## Si3Ge:N (P-4m2, [N] = 1.9×10²⁰ cm⁻³, 0.521% of Si sites), ordered alloy, periodic array of neutral dopants, site beside 4 Si, at the undoped r2SCAN lattice, site symmetry m, no spin-orbit coupling
TASK on r2SCAN geometries results
remark: not checked against measurements
N character of the CBM: 0.0 %
conduction band edge spin splitting (minority minus majority): 0.006 eV